Simulation summary

Q: What does r2SCAN+rVV10 give for an m-ZrO2 (-111) slab in vacuum (P21/c, 6 cation layers) (unpassivated, 44 Å² cell containing 2 Sc_Zr and 1 oxygen vacancy, dopants in the first cation layer at the surface) (remark: not checked against measurements)?
A: The average effective coordination number of Sc is 5.3, the average nearest-neighbor bond length of Sc is 2.111 Å, the mean Bader charge qB of scandium is 2.09 e, the smallest scandium–scandium spacing is 3.26 Å, the d_min(Sc–V_O) is 2.27 Å and the avg. bond-vector change (far from dopants) is 0.01 Å.